DFT results

## Zn4Mg9Ca11 (Cmmm, No. 65)
r²SCAN results
Ca-3d N(EF) per eV per Ca atom: 0.93
Zn-3d N(EF) per eV per Zn atom: 0.004

## LiMgHgBi (F-43m)
r²SCAN results
bulk modulus B0: 40 GPa